Calculated properties

trigonal silver fulminate (AgCNO), C-site P, 1 of 6 replaced
functional: DFT-PBEsol
theoretical HOMO-LUMO gap: 0.000 eV

Al6C3N2 in R-3m, Zn substituting for Al (next to 1 C and 3 N), 1 in 24
functional: DFT-PBEsol
theoretical HOMO-LUMO gap: 0.000 eV

AsGaInSb in I2₁2₁2₁, neutral In-on-Sb antisite defect, 32-atom host supercell
functional: DFT-HSE06
theoretical HOMO-LUMO gap: 0.000 eV

N₇Nb₃Ta₄ in P6̄m2, N-site C (site 4 of 4), C doping level: 14.3%
functional: mBEEF
theoretical HOMO-LUMO gap: 0.000 eV

As₂Ga₂In₃Sb₃ in C2, As-site Ge (next to 4 In), 1 of 6 replaced
functional: DFT-HSE06
theoretical HOMO-LUMO gap: 0.000 eV

kotoite-type B₂Co₃O₆, Co-site Fe (site 1 of 2), 1 of 12 replaced
functional: SOGGA11
remark: not the ground state
theoretical HOMO-LUMO gap: 0.000 eV

InGa2N2As in P3m1
functional: DFT-r2SCAN
theoretical HOMO-LUMO gap: 0.000 eV

GaIn₃Se₃Te in Cm, Te-site Br (next to 3 In), 1 of 6 replaced
functional: DFT (LDA)
theoretical HOMO-LUMO gap: 0.000 eV